RuRh<sub>2</sub>Al<sub>3</sub> (space group #123) (on the lattice of RuCo2Al3) was studied in HSE06, where its electronic density of states near the Fermi level (within about 0.2 eV) equals 0.164 states/eV per atom. Within PBEsol, Hf<sub>2</sub>GaC (space group #194) is found to have an electronic density of states near the Fermi level (within about 0.2 eV) of 0.289 states/eV per atom, a modulus of rigidity (Hill average) of 108.7 GPa, an E<sub>Hill</sub> of 262.5 GPa, a stiffness matrix element C11 of 311.3 GPa, a stiffness matrix element C12 of 77.11 GPa and a stiffness matrix element C13 of 76.31 GPa. Within WC, Sc3TiSn2N2 (space group P3m1) is found to have an electronic density of states near the Fermi level (within about 0.2 eV) of 0.403 states/eV per atom. Within r2SCAN+SOC, LuPtP (space group #187) is found to have an electronic density of states near the Fermi level (within about 0.2 eV) of 0.333 states/eV per atom and an average v<sub>F</sub> of 6.281 10⁵ m/s. LaCoSi (space group #109) was studied in WC, where its electronic density of states near the Fermi level (within about 0.2 eV) equals 0.891 states/eV per atom. Within r2SCAN, HfTaTi2N4 (space group Pmmm) is found to have an electronic density of states near the Fermi level (within about 0.2 eV) of 0.398 states/eV per atom. MnCo<sub>2</sub>Pt (space group #123) was studied in HISS, where its electronic density of states near the Fermi level (within about 0.2 eV) equals 0.266 states/eV per atom, its spin polarisation near the Fermi level equals -45.70 %, its stiffness matrix element C11 equals 141.9 GPa, its stiffness matrix element C12 equals 239.8 GPa, its stiffness matrix element C13 equals 171.0 GPa and its stiffness matrix element C33 equals 201.7 GPa. Within r2SCAN-L, BaInGa3 (space group I-4m2) (+3% biaxial strain in the (001) plane) is found to have an electronic density of states near the Fermi level (within about 0.2 eV) of 0.307 states/eV per atom, a ΔE vs. the undeformed cell of 9.535 meV/atom and an average in-plane stress (tensile positive) of 1.968 GPa. TaNbCSn (space group #164) was studied in r2SCAN, where its electronic density of states near the Fermi level (within about 0.2 eV) equals 0.392 states/eV per atom. Within LDA (VWN), IrPdGe<sub>4</sub> (space group #123) is found to have an electronic density of states near the Fermi level (within about 0.2 eV) of 0.317 states/eV per atom. CaHg2Sb2 (space group P-3m1) was studied in LDA (VWN), where its electronic density of states near the Fermi level (within about 0.2 eV) equals 0.160 states/eV per atom. Within AM05, W2MoSnC4 (space group P3m1) is found to have an electronic density of states near the Fermi level (within about 0.2 eV) of 0.314 states/eV per atom. Zr<sub>2</sub>InB<sub>2</sub> (space group #65) was studied in PBEsol, where its electronic density of states near the Fermi level (within about 0.2 eV) equals 0.323 states/eV per atom, its modulus of rigidity (Hill average) equals 82.10 GPa, its E<sub>Hill</sub> equals 200.6 GPa, its free-carrier plasma energy averaged over all directions equals 4.144 eV, its (ρλ)_avg over directions equals 16.36 10⁻¹⁶ Ω m² and its isotropic Poisson ratio (VRH) equals 0.222. Within optB86b-vdW, AuInSn (space group #131) is found to have an electronic density of states near the Fermi level (within about 0.2 eV) of 0.364 states/eV per atom. Ag<sub>2</sub>Al (space group #12) was studied in r2SCAN, where its electronic density of states near the Fermi level (within about 0.2 eV) equals 0.280 states/eV per atom. Ge<sub>3</sub>C (space group #166) (+1.6% biaxial strain in the (0001) plane) was studied in HSE06, where its electronic density of states near the Fermi level (within about 0.2 eV) equals 0.059 states/eV per atom, its ΔE vs. the undeformed cell equals 6.038 meV/atom and its average in-plane stress (tensile positive) equals 3.409 GPa.